With r2SCAN, we obtain for MoCo8 in I4/mmm a permittivity at 633 nm (ε1) of -3.5 and a permittivity at 633 nm (ε2) of 34.
Calculations on SrYZn2 in P4/mmm with r2SCAN yield a permittivity at 633 nm (ε1) of -0.93 and a permittivity at 633 nm (ε2) of 14.
Calculations on Ta3PdAg in I4mm with r2SCAN yield a permittivity at 633 nm (ε1) of 5.3 and a permittivity at 633 nm (ε2) of 24.
With r2SCAN, we obtain for Zr2Pd2Ga3 in C2/m a permittivity at 633 nm (ε1) of -0.04 and a permittivity at 633 nm (ε2) of 27.
With r2SCAN, we obtain for VMnCoRu in F-43m a permittivity at 633 nm (ε1) of 22 and a permittivity at 633 nm (ε2) of 41.
With r2SCAN, we obtain for MgAu4Zn2In in R-3m a permittivity at 633 nm (ε1) of -23 and a permittivity at 633 nm (ε2) of 22.
With r2SCAN, we obtain for PtCuAl in Fdd2 a permittivity at 633 nm (ε1) of -4.1 and a permittivity at 633 nm (ε2) of 20.
With r2SCAN, we obtain for TiNb2Pd8 in C2/m a permittivity at 633 nm (ε1) of 6.8 and a permittivity at 633 nm (ε2) of 31.
With r2SCAN, we obtain for YbMg2 in P6_3/mmc a permittivity at 633 nm (ε1) of -15 and a permittivity at 633 nm (ε2) of 6.2.
Calculations on MnNi3Ge2 in P6_3/mmc with r2SCAN yield a permittivity at 633 nm (ε1) of -5.3 and a permittivity at 633 nm (ε2) of 18.
With r²SCAN+rVV10, we obtain for IrIn3F in Cmmm a permittivity at 633 nm (ε1) of 1.3 and a permittivity at 633 nm (ε2) of 1.2.
Calculations on Sc2MgIn5 in Pbam with r2SCAN yield a permittivity at 633 nm (ε1) of -15 and a permittivity at 633 nm (ε2) of 34.
With r²SCAN+rVV10, we obtain for La2GaP in Cmcm a permittivity at 633 nm (ε1) of 8.4 and a permittivity at 633 nm (ε2) of 10.
Calculations on Ca5Ga2Ge5 in C2/m with r2SCAN yield a permittivity at 633 nm (ε1) of 6.2 and a permittivity at 633 nm (ε2) of 21.
Calculations on Sr3Al2HfO9 in P-3m1 with r2SCAN yield a permittivity at 633 nm (ε1) of 1.3 and a permittivity at 633 nm (ε2) of 0.61.
Calculations on Y3RhGa3 in C2/m with r2SCAN yield a permittivity at 633 nm (ε1) of -0.69 and a permittivity at 633 nm (ε2) of 16.